Simulation summary

When the reaction O-[C3H9Si]* + MoO2Cl2 → O-MoOCl2(O[C3H9Si])* at a full inhibitor layer of hexamethyldisilazane (bound by SiMe3(NHSiMe3) + H* → SiC3H9* + SiC3H11N; 2.8 per nm²) on a-SiO2 slab with 4.1 surface OH per nm² (in-plane cell area 1.45 nm², pressure of the gas 10 Pa) is calculated with transition-state theory on r2SCAN+rVV10 (remark: not checked against measurements; one patch of a glass that a learned potential made; the product can fall back, so it assumes a further step that takes 1 s; the slab has a lower form; with estimated vibrations), the log10 of the site-normalised net rate (s⁻¹) at 250 °C, parallel reactions not considered is -11.2, the log10 of the site-normalised net rate (s⁻¹) at 400 °C, parallel reactions not considered is -11.2 and the log10 of the site-normalised net rate (s⁻¹) at 550 °C, parallel reactions not considered is -11.7.